DFT results

Q: What does LDA give for a neutral copper-site vacancy (V_Cu) in Al3CuCoIr (P4mm) (24 atoms per supercell) (remark: doubtful)?
A: The net spin magnetic moment per cell is 0.010 Bohr magnetons.

Task: estimate the PET-OMAD-S (machine-learned potential) result for SnHfW2S8 (C2/m).
Answer: Voigt–Reuss–Hill shear modulus 25.66 GPa, Young's modulus (Voigt–Reuss–Hill average) 62.96 GPa and maximum phonon frequency at Γ (simulation cell) 355.7 1/cm

Task: estimate the HSE06@PBE result for a 2D sheet of WMoS4 (Cm) (1L).
Answer: ionization potential 5.99 eV

Task: estimate the PBE+D3(BJ) result for a 2D sheet of In6Se5S (Cm) (1L) (remark: doubtful).
Answer: ionization potential 6.06 eV

Task: estimate the SevenNet-l3i5 (machine-learned potential) result for NiPtCoMn (Pmm2) (remark: without LO-TO splitting).
Answer: highest Γ-point phonon frequency 273 1/cm

Q: What does PBE give for the AlGaTaSc(110) surface (Pmm2) (4.7 Å thin film)?
A: The vacuum work function is 3.99 eV.

Q: What does HSE03 give for a bismuth atom occupying a tungsten lattice site (Bi_W) (site 1 of 2) in a sheet of MoW2S6 (25% Bi doping)?
A: The calculated energy gap between occupied and unoccupied states is 0.000 eV.

Q: What does PBEsol give for the scheelite-type WSrO4(001) surface (11.8 Å thin film)?
A: The ionization potential is 7.22 eV.